Calculated properties

Formula; Space group; Method; Remark; Result
SrBa2Te3; P-3m1; r2SCAN + SOC; -; Seebeck coefficient S (undoped, DOS scattering, 900 K) -330 μV K⁻¹
TaLi2O3; C2/m; r2SCAN + SOC; The undoped crystal's own electrons and holes change the coefficient by 10 μV/K or more up to 10¹⁸ per cm³ at 600 K and up to 10¹⁹ at 900 K, and the second set's often at heavier doping and lower temperature too. Those values hang on the gap, and on giving electrons and holes the same relaxation time. r2SCAN usually makes a gap too narrow. HSE06 gives these bands a gap of 1.46 eV; "Seebeck coefficient S (undoped, DOS scattering, 600 K) 142 μV K⁻¹; Seebeck coefficient S (undoped, DOS scattering, 900 K) 74 μV K⁻¹"
AlCdCuTe3; Cm; r2SCAN + SOC; The undoped crystal's own electrons and holes change the coefficient by 10 μV/K or more up to 10¹⁸ per cm³ at 900 K, and the second set's often at heavier doping and lower temperature too. Those values hang on the gap, and on giving electrons and holes the same relaxation time. r2SCAN usually makes a gap too narrow. HSE06 gives these bands a gap of 1.36 eV; "Seebeck coefficient S (undoped, DOS scattering, 600 K) -738 μV K⁻¹; Seebeck coefficient S (undoped, DOS scattering, 900 K) -481 μV K⁻¹"
CuAg2AsS4; I-4; HSE06 + SOC; -; Seebeck coefficient S (undoped, DOS scattering, 900 K) -713 μV K⁻¹
AuLuSi; P-6m2; HSE06 + SOC; -; "Seebeck coefficient S (undoped, DOS scattering, 300 K) 52 μV K⁻¹; Seebeck coefficient S (undoped, DOS scattering, 600 K) 66 μV K⁻¹; Seebeck coefficient S (undoped, DOS scattering, 900 K) 62 μV K⁻¹"
SnCdAg2Te4; I-42m; HSE06 + SOC; -; "Seebeck coefficient S (undoped, DOS scattering, 300 K) -642 μV K⁻¹; Seebeck coefficient S (undoped, DOS scattering, 600 K) -322 μV K⁻¹; Seebeck coefficient S (undoped, DOS scattering, 900 K) -218 μV K⁻¹"
GaZnAsS; R3m; HSE06 + SOC; -; Seebeck coefficient S (undoped, DOS scattering, 900 K) -958 μV K⁻¹
PtLi2H2; Immm; r2SCAN + SOC; The undoped crystal's own electrons and holes change the coefficient by 10 μV/K or more up to 10²¹ per cm³ at 300 K, up to 10²¹ at 600 K and up to 10²¹ at 900 K, and the second set's often at heavier doping and lower temperature too. Those values hang on the overlap, and on giving electrons and holes the same relaxation time. r2SCAN can close a real gap. HSE06 gives these bands no gap; "Seebeck coefficient S (undoped, DOS scattering, 300 K) 10 μV K⁻¹; Seebeck coefficient S (undoped, DOS scattering, 600 K) 18 μV K⁻¹; Seebeck coefficient S (undoped, DOS scattering, 900 K) 21 μV K⁻¹"
ordered Sr0.25Ca0.75Te; Cmmm; r2SCAN + SOC; -; Seebeck coefficient S (undoped, DOS scattering, 900 K) -64 μV K⁻¹
Zn2HgSe3; Cc; HSE06 + SOC; -; Seebeck coefficient S (undoped, DOS scattering, 900 K) -731 μV K⁻¹
ordered CdTe0.8S0.2; R3m; HSE06 + SOC; -; "Seebeck coefficient S (undoped, DOS scattering, 600 K) -668 μV K⁻¹; Seebeck coefficient S (undoped, DOS scattering, 900 K) -461 μV K⁻¹"
Ni3Ca4C5; C2/m; HSE06 + SOC; -; "Seebeck coefficient S (undoped, DOS scattering, 300 K) -21 μV K⁻¹; Seebeck coefficient S (undoped, DOS scattering, 600 K) -41 μV K⁻¹; Seebeck coefficient S (undoped, DOS scattering, 900 K) -47 μV K⁻¹"
Ga3Co; P4_2/mnm; r2SCAN + SOC; The undoped crystal's own electrons and holes change the coefficient by 10 μV/K or more up to 10²¹ per cm³ at 300 K, up to 10²¹ at 600 K and up to 10²¹ at 900 K, and the second set's often at heavier doping and lower temperature too. Those values, of which some even have their sign reversed, hang on the overlap, and on giving electrons and holes the same relaxation time; "Seebeck coefficient S (undoped, DOS scattering, 300 K) -19 μV K⁻¹; Seebeck coefficient S (undoped, DOS scattering, 600 K) -34 μV K⁻¹; Seebeck coefficient S (undoped, DOS scattering, 900 K) -40 μV K⁻¹"
Sn2Zn2SbP3; C2; r2SCAN + SOC; The undoped crystal's own electrons and holes change the coefficient by 10 μV/K or more up to 10¹⁸ per cm³ at 900 K, and the second set's often at heavier doping and lower temperature too. Those values hang on the gap, and on giving electrons and holes the same relaxation time. r2SCAN usually makes a gap too narrow. HSE06 gives these bands a gap of 1.00 eV; "Seebeck coefficient S (undoped, DOS scattering, 600 K) -517 μV K⁻¹; Seebeck coefficient S (undoped, DOS scattering, 900 K) -337 μV K⁻¹"
PdGeS3; C2/m; r2SCAN + SOC; The undoped crystal's own electrons and holes change the coefficient by 10 μV/K or more up to 10¹⁸ per cm³ at 900 K, and the second set's often at heavier doping and lower temperature too. Those values hang on the gap, and on giving electrons and holes the same relaxation time. r2SCAN usually makes a gap too narrow. HSE06 gives these bands a gap of 2.22 eV; Seebeck coefficient S (undoped, DOS scattering, 900 K) -559 μV K⁻¹
ordered SnTe0.75Se0.25; Cmmm; r2SCAN + SOC; The undoped crystal's own electrons and holes change the coefficient by 10 μV/K or more up to 10¹⁹ per cm³ at 300 K, up to 10¹⁹ at 600 K and up to 10²⁰ at 900 K, and the second set's often at heavier doping and lower temperature too. Those values, of which some even have their sign reversed, hang on the overlap, and on giving electrons and holes the same relaxation time. r2SCAN can close a real gap. HSE06 gives these bands no gap; "Seebeck coefficient S (undoped, DOS scattering, 300 K) 37 μV K⁻¹; Seebeck coefficient S (undoped, DOS scattering, 600 K) 19 μV K⁻¹; Seebeck coefficient S (undoped, DOS scattering, 900 K) 22 μV K⁻¹"
Sr3Al2P4; C2/c; HSE06 + SOC; -; Seebeck coefficient S (undoped, DOS scattering, 900 K) 503 μV K⁻¹
Bi2Sb2S3; R-3m; HSE06 + SOC; -; "Seebeck coefficient S (undoped, DOS scattering, 300 K) -116 μV K⁻¹; Seebeck coefficient S (undoped, DOS scattering, 600 K) -61 μV K⁻¹; Seebeck coefficient S (undoped, DOS scattering, 900 K) -39 μV K⁻¹"
AuSb2S2; P2_1/m; HSE06 + SOC; -; "Seebeck coefficient S (undoped, DOS scattering, 300 K) 8 μV K⁻¹; Seebeck coefficient S (undoped, DOS scattering, 600 K) 8 μV K⁻¹; Seebeck coefficient S (undoped, DOS scattering, 900 K) 5 μV K⁻¹"
Sn2MgLa; I-42m; HSE06 + SOC; -; "Seebeck coefficient S (undoped, DOS scattering, 300 K) 5 μV K⁻¹; Seebeck coefficient S (undoped, DOS scattering, 600 K) 13 μV K⁻¹; Seebeck coefficient S (undoped, DOS scattering, 900 K) 21 μV K⁻¹"
TaP; I41md; r2SCAN + SOC; The undoped crystal's own electrons and holes change the coefficient by 10 μV/K or more up to 10²⁰ per cm³ at 300 K, up to 10²⁰ at 600 K and up to 10²¹ at 900 K, and the second set's often at heavier doping and lower temperature too. Those values, of which some even have their sign reversed, hang on the overlap, and on giving electrons and holes the same relaxation time. r2SCAN can close a real gap. HSE06 gives these bands no gap; "Seebeck coefficient S (undoped, DOS scattering, 300 K) 35 μV K⁻¹; Seebeck coefficient S (undoped, DOS scattering, 600 K) 31 μV K⁻¹; Seebeck coefficient S (undoped, DOS scattering, 900 K) 25 μV K⁻¹"
AlCa6N5; P6_3/mcm; r2SCAN + SOC; The undoped crystal's own electrons and holes change the coefficient by 10 μV/K or more up to 10¹⁹ per cm³ at 900 K, and the second set's often at heavier doping and lower temperature too. Those values, of which some even have their sign reversed, hang on the gap, and on giving electrons and holes the same relaxation time. r2SCAN usually makes a gap too narrow. HSE06 gives these bands a gap of 1.50 eV; "Seebeck coefficient S (undoped, DOS scattering, 600 K) -771 μV K⁻¹; Seebeck coefficient S (undoped, DOS scattering, 900 K) -502 μV K⁻¹"
GaAlP2; I-42d; r2SCAN + SOC; -; Seebeck coefficient S (undoped, DOS scattering, 900 K) -478 μV K⁻¹
Sr2Ba2P2O; I4/mmm; r2SCAN + SOC; The undoped crystal's own electrons and holes change the coefficient by 10 μV/K or more up to 10¹⁸ per cm³ at 900 K, and the second set's often at heavier doping and lower temperature too. Those values hang on the gap, and on giving electrons and holes the same relaxation time. r2SCAN usually makes a gap too narrow. HSE06 gives these bands a gap of 1.19 eV; "Seebeck coefficient S (undoped, DOS scattering, 600 K) -553 μV K⁻¹; Seebeck coefficient S (undoped, DOS scattering, 900 K) -440 μV K⁻¹"